First-principles data

Sc2CdS4 (No. 122) | PBE | conduction-band effective mass 0.76 m₀
Ge2ZrTiO6 (No. 99) | LDA | conduction-band effective mass 0.43 m₀
WSSe, two-dimensional (2D) nanosheet | r2SCAN | conduction-band effective mass 0.31 m₀
InSe, two-dimensional (2D) nanosheet, +4% uniaxial strain along a shortest lattice vector, other dimensions held | rSCAN | conduction-band effective mass 0.33 m₀